C on Si's site with added H near the interface of SiO2 on the polar faces of 4H-SiC, 1.4 Å into the 4H-SiC from interface 2, the C face, (000-1), of 4H-SiC against SiO2 by TASK (remark: one site in one model; one charge is only metastable; includes a wider rearrangement of the stack; its depth differs with its charge; the same calculation in HSE06 missed its lab check) => defect level (+2/+1) above EV of 4H-SiC -0.90 eV